Calculated properties

Task: estimate the r2SCAN+rVV10 result for cubic ScTlIn₂Cl₆ in Fm3̄m (P = 8 GPa).
Answer: calculated smallest direct gap 1.654 eV